{"compound": "TiRh2Fe", "space_group": "C2/m", "method": "BLYP", "density of states within about 0.4 eV of the Fermi level [states/eV per atom]": 1.105, "spin polarisation near the Fermi level [%]": -21.78, "largest spin moment on one atom [μB]": 2.395}
{"compound": "GdV4Mn3O12", "space_group": "Im-3", "system": "neutral Gd-on-Mn antisite defect (Gd_Mn), 40-atom simulation cell", "method": "DFT-PBEsol", "density of states within about 0.4 eV of the Fermi level [states/eV per atom]": 0.762, "spin polarisation near the Fermi level [%]": 5.50, "net spin moment of the cell [μB]": 54.7, "largest spin moment on one atom [μB]": 6.875}
{"compound": "Pt2CuZn", "space_group": "P4/mmm", "system": "neutral Zn-on-Pt antisite defect (ZnPt), 32-atom simulation cell", "method": "DFT-r2SCAN", "density of states within about 0.4 eV of the Fermi level [states/eV per atom]": 0.403}
{"compound": "hcp elemental ruthenium", "space_group": "P63/mmc", "system": "substitutional As dopant (AsRu), site fraction 1/36", "method": "DFT-HSE06", "density of states within about 0.4 eV of the Fermi level [states/eV per atom]": 0.629}
{"compound": "ordered EuZn2Si1.5Ge0.5", "space_group": "Amm2", "method": "DFT-r2SCAN", "density of states within about 0.4 eV of the Fermi level [states/eV per atom]": 0.465, "spin polarisation near the Fermi level [%]": 54.65, "largest spin moment on one atom [μB]": 6.491}
{"compound": "Rh2Ni5Al7", "space_group": "P2/m", "system": "neutral Al vacancy defect (VAl) (site 1 of 4), 28-atom simulation cell", "method": "DFT-r2SCAN", "density of states within about 0.4 eV of the Fermi level [states/eV per atom]": 0.467}
{"compound": "Ni3CuAl4", "space_group": "Pmmm", "system": "Cu-site Au (AuCu), site fraction 1/4", "method": "DFT-r2SCAN", "density of states within about 0.4 eV of the Fermi level [states/eV per atom]": 0.331}
{"compound": "Rh3CuGa4", "space_group": "C2/m", "system": "Rh-site Co (CoRh) (12-fold site), site fraction 1/12", "method": "DFT-PBEsol", "density of states within about 0.4 eV of the Fermi level [states/eV per atom]": 0.342}